DFT results

r2SCAN+rVV10 predicts that the Pt(111) surface carrying 3.7 adsorbed bromine atoms per nm², with no termination before adsorption (0.80 nm² cell) (remark: from a provisional projection; r2SCAN+rVV10's magnetism here may be an artefact) has a mean Br-Pt ICOHP (added Br bonded to 3 Pt, in an fcc hollow) of -1.51 eV and a mean Br-Pt bond order ICOBI (added Br bonded to 3 Pt, in an fcc hollow) of 0.24.